First-principles data

1. hydroxylated anatase TiO₂(001) at a terminal OH coverage of 4.7 nm⁻², surface O atom (bonded to Ti; accepting an H bond from O; 0.4 Å below the adsorbate-free surface's top heavy atom) beside reacted Ti(NMe2)4 (turned into C8H25N4Ti (with H from the slab, on O)), coverage 0.78 per nm²: r²SCAN ΔSCF on r²SCAN+rVV10 geometries (remark: its lab check passed, but had no case like this; the real surface's full reconstruction is left out; other products may be lower) core-level O 1s binding energy (from the vacuum level of the adsorbate-free surface, calibrated to one measured line) 535.03 eV, core-level O 1s binding-energy shift (relative to the substrate's own line) -0.62 eV, initial-state part of the O 1s shift (relative to the substrate's own line) -0.92 eV, final-state (screening) part of the O 1s shift (relative to the substrate's own line) 0.30 eV
2. Hf substituted for one Si atom 0.6 Å below the Si-terminated hexagonal MoSi₂(101̄1) surface: RPBE on rescaled rev-vdW-DF2 geometries (remark: the same calculation in rev-vdW-DF2 missed its lab check on pure metals) substitution energy (Hf taken from solid Hf, Si returned to solid Si) -0.20 eV, segregation energy (from the like site 4.5 Å deep, negative if this site is favored) -1.66 eV
3. Si-Si cleavage step of SiGe etching by aqueous HF (modeled with the Si(OH)₃-Si(GeH₃)₃ cluster), 3 further explicit waters, etchant at 1 mol/L, an alternative to the lowest path found, associative path: ωB97M-V/SMD//B3LYP-D4 (remark: this method missed its lab check) Gibbs energy barrier at 25 °C (largest rise from the reactants or any minimum reached first) 61.1 kJ/mol
4. In₀.₅Ga₀.₅As(110) with an overlayer of Al₂O₃, As atom (bonded to 1 Si at 2.34 Å, 1 Ga at 2.54 Å and 1 In at 2.73 Å; bonded to the added Si; 0.6 Å into the In0.5Ga0.5As from the interface) at a Ga dangling bond (backed by three As) with Si in place of the Ga (charge +2; 1.4 Å into the In0.5Ga0.5As from the interface) in a stack: HSE06 (remark: one small model of the interface; the alloy is an ordered stand-in) intrinsic-atomic-orbital (IAO) charge of As (ground state) -0.22 e
5. reaction MoO2Cl2* + Si* → MoO2Cl* + SiCl* on Si-terminated Mo3Si(110) precovered with 11.8 O per nm², 1.35 nm² cell: harmonic transition-state theory on optB88-vdW//rev-vdW-DF2 (remark: the same calculation in rev-vdW-DF2 missed its lab check on clean surfaces' barriers; the surface itself rearranges; the layer rearranges into a higher form than its reference, and a lower one may exist; an adsorbed state may be short-lived; the layer has a lower arrangement that the search missed; the barrier may be too high, as the path starts above the reactants' lowest state) log10 of the backward rate constant in s⁻¹ (300 °C, per site at unit coverages) -26.9
6. amorphous 1:3:2 indium-gallium-zinc oxide, Zn atom (neighbours O at 1.97, 1.98 and 1.99 Å; H at 1.68 Å; nearest metal Ga at 2.89 Å; 1.68 Å from the defect) at interstitial H (charge -1; as H on metal; nearest metals Zn at 1.7 Å, Zn at 1.7 Å, Ga at 2.6 Å, Ga at 3.0 Å and Zn at 3.6 Å): r²SCAN (remark: not checked against measurements; a learned potential made the glass; usually not the lowest form at this charge; without the cell's charged background, about 0.2 eV higher per unit of positive charge; with the core hole its sign may differ) initial-state Zn 1s binding-energy shift (relative to its element's mean in the defect-free film) 0.33 eV, initial-state Zn 1s binding-energy shift (relative to the same atom without the defect) 0.26 eV
7. bare hex-La₂O₃(0001), ordered monolayer of the carboxylic acid C11H5F17O2 (R-COOH → RCOO* + H*, R = 1H,1H,2H,2H-perfluorodecyl, H* on a surface anion), 3.74 molecules per nm², 2 per cell: r²SCAN+rVV10 on rev-vdW-DF2 geometries (remark: this kind of calculation missed its lab check; such changes were mostly too negative; includes a rearrangement of the surface) change in work function on coating (the step in the vacuum level, with no band bending) 1.50 eV
8. AlInP₂ (P4̄m2), selenium substitutional on phosphorus: HSE06 (remark: a further charge may be stable; this method missed its lab check) highest stable charge 1 e, lowest stable charge 0.00 e